Computed values

According to r2SCAN meta-GGA, tetragonal ordered ScIn$_{0.8}$Ga$_{0.2}$ (P4/mmm) has a N(E) within ~0.2 eV of E$_{F}$ of 0.765 states/eV per atom.
According to r2SCAN meta-GGA, a (10$\bar{1}$1)-oriented surface of rhombohedral Ca4 Se3 (R$\bar{3}$m) (3.5 Å slab) has a surface energy per unit area of 0.7 J m⁻².